crystal & case & method & remark & total spin-up minus spin-down population of the Al atoms [electrons] & total spin-up minus spin-down population of the F atoms [electrons] & total spin-up minus spin-down population of the O atoms [electrons] \\
\hline
sapphire (Al$_{2}$O$_{3}$) & pair made of a F-for-O substitution and a F-for-O substitution, charge state +1, total spin 1/2, approximate point group C2 & PBEsol on HSE06 geometries & this charge is never the stable one & 0.49 & 0.24 & 0.27 \\